compound; symmetry; case; functional; result
L12 Ni₃Al; -; germanium-on-aluminum substitution (Ge_Al), 25% Ge doping; DFT-LDA; "electronic DOS in a window of about ±0.4 eV centered on the Fermi energy 1.022 states/eV per atom; M_tot per cell 0.000 Bohr magnetons; highest spin moment of any atom 0.000 Bohr magnetons; spin polarization near EF -19.58 %"
trigonal Zr₂TiCN₂; P3m1; tin-on-zirconium substitution (Sn_Zr) (next to 3 C and 3 N), 1-in-8 replacement; TM; electronic DOS in a window of about ±0.4 eV centered on the Fermi energy 0.332 states/eV per atom